DFT results

Formula & System & Functional & Remark & Segregation energy from its most stable site in bulk Rh (negative if bound) (mean per solute atom) [eV] \\
\hline
C-decorated asymmetric Σ75 (3 -4 0)/(2 -11 10) GB (52.2°) in fcc Rh & lowest configuration found in the search, areal density 5.54 solute atoms/nm² & r2SCAN & not checked against measurements; the solute changed the boundary's structure; a lower structure may exist & -0.70 \\